DFT results

triclinic CuBaO₄ (space group P1̄) by WC → enthalpy of formation -1.28 eV/atom
trigonal CrMgRbBr₆(112̄0) (space group P312), thickness t = 6.6 Å by HISS → total magnetic moment per atom 0.33 Bohr magnetons per atom
tetragonal PtSiGe (space group P4/mmm) by r2SCAN meta-GGA → V/N 17.1 Å³/atom
rhombohedral HgMgI₂(112̄0) (space group R3̄m), thickness t = 6.1 Å by optPBE-vdW → E_vac − E_CBM 3.07 eV
trigonal GaAgP₂Se₆ (space group P3̄1c), Sn dopant on a Ga site, 1 in every 4 substituted by HSE06+D3(BJ) → substitution energy E_sub 0.91 eV
cubic V₁₂Ge₃As (space group Fm3̄) by r2SCAN meta-GGA → density of states N(E) averaged over approximately E_F ± 0.4 eV 1.107 states/eV per atom, ΔE_mix vs. Pm3̄n V₃Ge and Pm3̄n V₃As -2.543 meV per atom
trigonal AuV₈Ta₃ (space group P3m1), neutral Ta vacancy (next to 1 Au, 3 Ta and 12 V), 36 atoms per supercell by WC → density of states N(E) averaged over approximately E_F ± 0.4 eV 1.113 states/eV per atom
monoclinic GaAl₂La₃Ca₆N₃ (space group C2/m) by HSE06 hybrid DFT → V/N 24.5 Å³/atom
hexagonal GaLa₆Sb₂(101̄0) (space group P6̄2m), thickness t = 7.4 Å by HISS → density of states N(E) averaged over approximately E_F ± 0.2 eV 1.457 states/eV per atom
tetragonal Sn₂YMg (space group I4̄2m), neutral Y on the Mg site, relative to the pure elements, supercell of 32 atoms by GGA-PBEsol → formation energy E_f -0.66 eV
Cd2Zn3Se2Te3 (space group Cm) by DD-RSH-CAM → calculated widest gap in the density of states around E_F 1.966 eV, calculated highest occupied to lowest unoccupied eigenvalue gap 1.966 eV
Hf5Co4Pd (space group P4/mmm) by DFT-LDA → density of states N(E) averaged over approximately E_F ± 0.2 eV 1.059 states/eV per atom, spin polarization near E_F -5.59 %, largest atomic spin magnetic moment 0.365 μB